Crystal  System  Theory  Remark  Result
pristine Cu(111)  C atom (bonded to 3 H and N; one of 8 alike) of intact adsorbed Ge(NMe2)4, adsorbate coverage of 1.14 per nm²  r2SCAN+rVV10  -  shortest bond length C-H 1.09 Å; longest bond length C-H 1.10 Å; bond length C-N 1.47 Å; height above the adsorbate-free surface's top heavy atom 2.9 Å
pristine Ru(0001)  C atom (bonded to 3 H and B, and to Ru of the surface; one of 3 alike) of intact adsorbed BMe3, adsorbate coverage of 0.99 per nm²  r2SCAN+rVV10  -  shortest bond length C-H 1.09 Å; longest bond length C-H 1.16 Å; bond length C-B 1.62 Å; bond length C-Ru (to the surface) 2.38 Å; height above the adsorbate-free surface's top heavy atom 2.4 Å
clean (1̄11) face of ZrO₂ in the monoclinic phase  C atom (in C3H5O2; bonded to 2 H and 2 C) of reacted EtCOOH (split into C3H5O2 (on Zr) and H (on O)), adsorbate coverage of 0.75 per nm²  r2SCAN+rVV10  other products may be lower  shortest bond length C-H 1.09 Å; longest bond length C-H 1.10 Å; shortest bond length C-C 1.50 Å; longest bond length C-C 1.52 Å; height above the adsorbate-free surface's top heavy atom 2.6 Å
clean amorphous InGaZnO₄ surface  C atom (in a molecule with no bond to the surface; bonded to 3 H and Si; C-Si 1.90 Å) of intact adsorbed SiMe4, adsorbate coverage of 0.86 per nm²  r2SCAN+rVV10  one small patch, and a learned potential made the glass  shortest bond length C-H 1.09 Å; longest bond length C-H 1.10 Å; height above the adsorbate-free surface's top heavy atom 0.5 Å
hydroxylated wurtzite ZnO(0001), with 5.6 bridging OH per nm²  C atom (in C5H14NOSn; bonded to 3 H and N; one of 2 alike) of the adsorbed product of the step O-Sn(iPr)(NMe2)2* + H2O → O-Sn(iPr)(NMe2)(OH)* + HNMe2 (earlier: Sn(iPr)(NMe2)3 binds at O-H and loses NMe2 as HNMe2), coverage 0.92 per nm²  r2SCAN+rVV10  the slab has an unscreened polarization field; the product may have lower forms  shortest bond length C-H 1.09 Å; longest bond length C-H 1.10 Å; bond length C-N 1.47 Å; height above the adsorbate-free surface's top heavy atom 1.6 Å
pristine W(110)  C atom (in C5H13O2Si; bonded to 2 H, C and Si) of reacted Si(nPr)(OMe)3 (split into C5H13O2Si (on W) and CH3O (on W)), adsorbate coverage of 0.67 per nm²  r2SCAN+rVV10  other products may be lower  shortest bond length C-H 1.09 Å; longest bond length C-H 1.10 Å; bond length C-C 1.53 Å; bond length C-Si 1.88 Å; height above the adsorbate-free surface's top heavy atom 3.9 Å
Si(100)-(2×1) with the dangling bond of every dimer atom saturated by one H  C atom (in C9H17N2Zr; bonded to 3 H and N; one of 4 alike) of the adsorbed product of the step Si-H* + ZrCp(NMe2)3 → Si-Zr(C5H5)(NMe2)2* + HNMe2, adsorbate coverage of 0.85 per nm²  r2SCAN+rVV10  the product may have lower forms  shortest bond length C-H 1.09 Å; longest bond length C-H 1.10 Å; bond length C-N 1.45 Å; height above the adsorbate-free surface's top heavy atom 3.7 Å
OH-terminated 4H-SiC(0001) (one OH per surface Si atom)  C atom (in C6H18N3Ti; bonded to 3 H and N; one of 6 alike) of the adsorbed product of the step O-H* + Ti(NMe2)4 → O-Ti(NMe2)3* + HNMe2, adsorbate coverage of 1.02 per nm²  r2SCAN+rVV10  an idealized termination; the product may have lower forms  shortest bond length C-H 1.09 Å; longest bond length C-H 1.10 Å; bond length C-N 1.45 Å; height above the adsorbate-free surface's top heavy atom 2.8 Å